Within r²SCAN, CaLaMn₄Ge₄ (#123) (remark: doubtful) is found to have a bulk modulus of 73 GPa.
Al₂BP₂As (#119) was studied in GGA-PBEsol, where its bulk modulus equals 97 GPa.
AgIn₄I₅ (#166) was studied in PBEsol0, where its bulk modulus equals 21 GPa.
Within MACE-MPA-0 (machine-learned potential), NiAgCuAl (Pmmm) is found to have a bulk modulus of 135 GPa.
Within PET-OMat-S (machine-learned potential), KReBr₆ (#148) is found to have a bulk modulus of 7 GPa.
Nb₃Cr₃Ge₂ (#155) was studied in PET-OMat-S (machine-learned potential), where its bulk modulus equals 185 GPa.
Within EAM (force field), TiTa₂Mo₅ (#139) is found to have a bulk modulus of 223 GPa.
Mo₃Ru₃AgAl (#25) was studied in r²SCAN, where its bulk modulus equals 231 GPa.